[r²SCAN] MnRu (Pm-3m): volume-specific absorption cross-section σ_abs/V of a small sphere in H₂O (400–700 nm) = 11 μm²/μm³, volume-specific absorption cross-section σ_abs/V of a small sphere in H₂O (700–1350 nm) = 4.3 μm²/μm³
[r²SCAN] Ca2GaSn2 (C2/m): volume-specific absorption cross-section σ_abs/V of a small sphere in H₂O (400–700 nm) = 12 μm²/μm³, volume-specific absorption cross-section σ_abs/V of a small sphere in H₂O (700–1350 nm) = 5.3 μm²/μm³
[r²SCAN] Ag3Ba2Ga5 (P-4m2): volume-specific absorption cross-section σ_abs/V of a small sphere in H₂O (400–700 nm) = 18 μm²/μm³, volume-specific absorption cross-section σ_abs/V of a small sphere in H₂O (700–1350 nm) = 5.2 μm²/μm³
[r²SCAN] Cu2Ni (Pnma): volume-specific absorption cross-section σ_abs/V of a small sphere in H₂O (400–700 nm) = 18 μm²/μm³, volume-specific absorption cross-section σ_abs/V of a small sphere in H₂O (700–1350 nm) = 4.2 μm²/μm³
[r²SCAN] CuPt4S8 (R-3m): volume-specific absorption cross-section σ_abs/V of a small sphere in H₂O (400–700 nm) = 12 μm²/μm³, volume-specific absorption cross-section σ_abs/V of a small sphere in H₂O (700–1350 nm) = 5.7 μm²/μm³
[r²SCAN] Cu5NiZn6 (Immm): volume-specific absorption cross-section σ_abs/V of a small sphere in H₂O (400–700 nm) = 28 μm²/μm³, volume-specific absorption cross-section σ_abs/V of a small sphere in H₂O (700–1350 nm) = 1.5 μm²/μm³
[r²SCAN] GaNi12Sb3 (P4/mmm): volume-specific absorption cross-section σ_abs/V of a small sphere in H₂O (400–700 nm) = 20 μm²/μm³, volume-specific absorption cross-section σ_abs/V of a small sphere in H₂O (700–1350 nm) = 3.0 μm²/μm³
[r²SCAN] AuGa4Y (Cmcm): volume-specific absorption cross-section σ_abs/V of a small sphere in H₂O (400–700 nm) = 11 μm²/μm³, volume-specific absorption cross-section σ_abs/V of a small sphere in H₂O (700–1350 nm) = 3.4 μm²/μm³
[r²SCAN] As2BaCu3 (C2/m): volume-specific absorption cross-section σ_abs/V of a small sphere in H₂O (400–700 nm) = 13 μm²/μm³, volume-specific absorption cross-section σ_abs/V of a small sphere in H₂O (700–1350 nm) = 9.2 μm²/μm³
[r²SCAN+U] LaNiO3 (I4/mcm): volume-specific absorption cross-section σ_abs/V of a small sphere in H₂O (400–700 nm) = 17 μm²/μm³, volume-specific absorption cross-section σ_abs/V of a small sphere in H₂O (700–1350 nm) = 18 μm²/μm³
[r²SCAN] AlCu7Y2 (P-4m2): volume-specific absorption cross-section σ_abs/V of a small sphere in H₂O (400–700 nm) = 28 μm²/μm³, volume-specific absorption cross-section σ_abs/V of a small sphere in H₂O (700–1350 nm) = 3.0 μm²/μm³
[r²SCAN] Nb2O9ScSr3 (P-3m1): volume-specific absorption cross-section σ_abs/V of a small sphere in H₂O (400–700 nm) = 1.5 μm²/μm³, volume-specific absorption cross-section σ_abs/V of a small sphere in H₂O (700–1350 nm) = 22 μm²/μm³
[r²SCAN] AuBPt3 (R-3m): volume-specific absorption cross-section σ_abs/V of a small sphere in H₂O (400–700 nm) = 20 μm²/μm³, volume-specific absorption cross-section σ_abs/V of a small sphere in H₂O (700–1350 nm) = 4.1 μm²/μm³
[r²SCAN] YZr4S8 (R-3m): volume-specific absorption cross-section σ_abs/V of a small sphere in H₂O (400–700 nm) = 9.9 μm²/μm³, volume-specific absorption cross-section σ_abs/V of a small sphere in H₂O (700–1350 nm) = 17 μm²/μm³
[r²SCAN] La2Pd4Ga3Sb (P-4m2): volume-specific absorption cross-section σ_abs/V of a small sphere in H₂O (400–700 nm) = 25 μm²/μm³, volume-specific absorption cross-section σ_abs/V of a small sphere in H₂O (700–1350 nm) = 5.4 μm²/μm³
[r²SCAN] Mg2ScZn9 (R-3m): volume-specific absorption cross-section σ_abs/V of a small sphere in H₂O (400–700 nm) = 9.0 μm²/μm³, volume-specific absorption cross-section σ_abs/V of a small sphere in H₂O (700–1350 nm) = 4.0 μm²/μm³